DFT results

| compound | space group | system | functional | remark | result |
|---|---|---|---|---|---|
| alpha-GaN | - | complex formed by the Ga vacancy and H in an interstitial position, net magnetization 1 μB (q = -1), 0 μB (q = -2) | DFT-r2SCAN | from an extrapolated curve; such barriers missed their lab check, and real ones can be far lower | classical hole trapping barrier from configuration-coordinate potential energy curves, defect charge -2 before capture 1.01 eV |
| germanium dangling bond with two Si back-bonds and one Ge back-bond near the SiO₂/Si₀.₅Ge₀.₅(001) interface, Si₀.₅Ge₀.₅ relaxed | - | 0.9 Å into the Si0.5Ge0.5 from interface 1, total charge 0, reaction: Ge• + H2O → Ge-OH + H | DFT-r2SCAN | one path at one site in one model; the released atom ends up bonded, not free; not checked against measurements | initial-state energy relative to the isolated neutral dangling bond and gas-phase H₂O -0.15 eV; ΔETS vs. DB⁰ + H₂O(g) 0.78 eV |
| amorphous In-Ga-Zn oxide (In:Ga:Zn = 2:1:3) | - | In atom (bonded to 6 O; 2.62 Å from the defect) at interstitial H (charge -1; as a hydroxyl; nearest metals Zn at 2.4 Å, Zn at 2.5 Å, In at 2.6 Å, In at 2.6 Å and In at 2.7 Å) | DFT-r2SCAN | not checked against measurements; a learned potential made the glass; metals trap two of the electrons, and in HSE06 such forms are almost never as stable as charge +1; includes a lasting rearrangement of the glass; without the cell's charged background, about 0.2 eV higher per unit of positive charge; with the core hole its sign may differ | initial-state contribution to the In 1s binding energy shift from the average over In atoms in the defect-free film 0.22 eV; defect-induced initial-state shift in the In 1s binding energy of the same atom -0.21 eV |
| uncovered (110) face of tungsten | - | Cl atom (in Cl2HSi; bonded to Si) of reacted SiHCl3 (split into Cl2HSi (on W) and Cl (on W)), θ = 0.88 nm⁻² | r2SCAN on r2SCAN+rVV10 geometries | other products may be lower | net Bader charge of the chlorine atom in the ground state -0.75 e; Q_Bader of Cl (final state, incl. core-hole charge) -0.07 e; adsorbate's uptake of Bader electrons in response to core ionisation (overstates the charge transfer) 0.71 |
| layered hexagonal (held flat) Al0.75Sc0.25N with Y on 8.33% of the cation sites | - | stress-free, one quasi-random Al32Sc12Y4N48 cell | DFT-r2SCAN | not checked against measurements | energy difference from the wurtzite phase, E − E_wurtzite 132.9 meV per formula unit |
| amorphous Ga-Zn-O with Ga:Zn = 1:2 | - | O atom (bonded to 1 Ga and 3 Zn; 2.86 Å from the defect) at an O vacancy holding one H (charge -1; as H on metal; the missing O was bonded to 1 Ga and 3 Zn; nearest metals Zn at 1.5 Å, Zn at 1.6 Å, Zn at 1.8 Å, Zn at 2.0 Å and Zn at 3.3 Å) | LAK on r2SCAN geometries | such values missed their lab check; a learned potential made the glass; metals trap two of the electrons, and in HSE06 such forms are almost never as stable as charge +1 | C_Q (e²qQ/h) of ¹⁷O 3.72 MHz |
| a-In–Ga–Zn–O with cation ratio In:Ga:Zn = 5:1:3 | - | O atom (bonded to 2 In and 2 Zn; to 3 In and 2 Zn without the defect; 2.65 Å from the defect) at an O vacancy (charge 0; the missing O was bonded to 3 In; nearest metals In at 2.0 Å, Zn at 2.2 Å, In at 2.4 Å, In at 2.5 Å and In at 2.9 Å) | DFT-r2SCAN | such values missed their lab check; a learned potential made the glass; the structure isn't a minimum in HSE06; it may ionize in a larger cell; the sign means little, as η is near 1 | C_Q (e²qQ/h) of ¹⁷O -1.36 MHz; ηQ 0.99 |
| Mo₃Si | Pm3̄n, cubic | unsupported (100) film with a thickness of 0.67 nm, made, 5-atomic-layer film at 300 K, mixed Mo–Si termination at each surface, current flow along the less conducting <100> direction in the film plane | DFT-r2SCAN | not checked against measurements | ballistic conductance per unit width at E − EF = -0.2 eV 6.47 G₀/nm; ballistic conductance per unit width at E − EF = -0.1 eV 6.76 G₀/nm; ballistic conductance per unit width at E − EF = +0.1 eV 7.20 G₀/nm; ballistic conductance per unit width at E − EF = +0.2 eV 7.78 G₀/nm |
| process TaH(g) + e⁻ → Ta⁺(g) + H(g) + 2e⁻ | - | - | ωB97M-V//ωB97X-D3(BJ) | not checked against measurements; includes a large, rough spin-orbit shift; a ground state's spin is unsure; an atom's spin-orbit lowering may be too small | reaction threshold energy from thermochemistry at 0 K 10.05 eV |
| aqueous conversion of [WO2(H3SiO4)2(H2O)2] (distorted octahedral, singlet, ligand bound by 2 O, protonated at O ×6) to [WO(H3SiO4)2(OH)2(H2O)] (octahedral, singlet, ligand bound by 2 O, protonated at O ×6) | - | balanced by liquid water; ligand, in any protonation state: silicate | PBE0-D3(BJ)/SMD//B3LYP-D4 with no outer waters | not checked against measurements | standard-state Gibbs free energy change (25 °C) 0.1 kJ mol⁻¹ |
| bare TiN(100) surface | - | C atom (in C2H6N; bonded to 3 H and N; one of 2 alike) of the adsorbed product of the step HfCp(NMe2)3 → Hf(C5H5)(NMe2)2* + NMe2*, θ = 0.86 nm⁻² | r2SCAN ΔSCF on r2SCAN+rVV10 geometries | not checked against measurements; the program warned about the relaxation's electronic state; the product may have lower forms | initial-state part of the C 1s shift (relative to C bonded to 3 H and N in gaseous HfCp(NMe2)3, after adding the adsorbate-free surface's work function) -0.01 eV |
| bare MgO(100) | - | reaction Mg* + ZrCl4(g) → [1 Zr in Mg's place, with 2 Cl adsorbed]* + MgCl2(g) at a top Mg atom (originally bonded to 5 O), 1.41 nm² cell | RPBE//r2SCAN+rVV10 | not checked against measurements | ΔE_rxn of the conversion -0.30 eV |